Calculated properties

## monoclinic HfO2 [P21/c], Ti on Hf's site next to a vacancy of O, charge 0, spin 1, on the O site with 3 Hf at a mean 2.08 Å, about C1 symmetry, nucleus: Ti with 6 O at 2.04 to 2.26 Å, part of the defect and with the most spin
DD-PBE0 on HSE06 geometries results
remark: transition-metal guests' couplings missed their lab check; much of the isotropic part may be the PAW potential's error; the orbital term is left out, and may be large
⁴⁷Ti isotropic hyperfine coupling constant: 11.1 MHz

## rutile (TiO₂), Al replacing Ti (Al_{Ti}), charge 0, spin 1/2, about C1 symmetry, nucleus: Ti with 6 O at 1.82 to 2.16 Å, 2.16 Å from the atom with the most spin
HSE results
⁴⁷Ti isotropic hyperfine coupling constant: 2.75 MHz
A_dip(⁴⁷Ti) (A∥ = A_iso + 2A_dip): 0.17 MHz
C_Q(⁴⁷Ti): 23.0 MHz
EFG asymmetry (V_xx − V_yy)/V_zz: 0.77
atomic spin population (Voronoi partitioning): -0.015 electrons
s-projected spin magnetization within the atom's PAW sphere: -0.001 electrons